Calculated properties

We ran PET-OMat-S (machine-learned potential) on Zr₃AlC [Cmcm] and found that its volume is 18 Å³/atom.

When Ni₂InSn₃ [Pn-3m] is calculated with HSE06 hybrid DFT, the volume is 20 Å³/atom.

When the (110) surface of VPd₂Au₂ [I4/mmm] (5.9-Å-thick slab) is calculated with DFT (PBEsol), the work function is 5.0 eV.

When Ba₃Fe₂BiO₉ [P-3m1] is calculated with r2SCAN+rVV10, the density of states within about 0.4 eV of the Fermi level is 0.128 states/eV per atom, the spin polarisation near the Fermi level is 28.68 % and the largest spin moment on one atom is 3.698 μB.

When the (010) surface of Zr5In [Cmmm] (13.6 Å film) is calculated with DFT-LDA, the work function is 4.2 eV.

We ran r2SCAN meta-GGA on NbPd₂Al₃ [P4/mmm] and found that its calculated band gap is 0.0 eV.

When TiMo₃Se₂Te₆ [P3m1] is calculated with rVV10, the density of states within about 0.4 eV of the Fermi level is 0.313 states/eV per atom.

We ran SCAN+rVV10 on neutral Mnᵢ in SrB₂MnO₆ [R-3] (40-atom supercell) and found that its net spin moment of the cell is 19 μB and its largest spin moment on one atom is 4.427 μB.

When Sr5Au4Ge [P4/mmm] is calculated with MACE-MPA-0 (machine-learned potential) (remark: without LO-TO splitting), the highest zone-center phonon frequency is 130 cm-1.

When HfPb5O8 [P-4b2] (far pair) is calculated with r2SCAN+rVV10+SOC (remark: doubtful: it includes the strain energy of another functional's geometry), the interaction energy of the pair (negative for attraction) is -0.040 eV.

When the (100) surface of SrScIn [P4/nmm] (12.3-Å-thick slab) is calculated with r2SCAN+SOC, the electron affinity is 3.1 eV.

We ran HSE06 hybrid DFT on the (110) surface of Be₂SeTe [I-42d] (5.7-Å-thick slab) and found that its surface energy is 0.5 J/m2.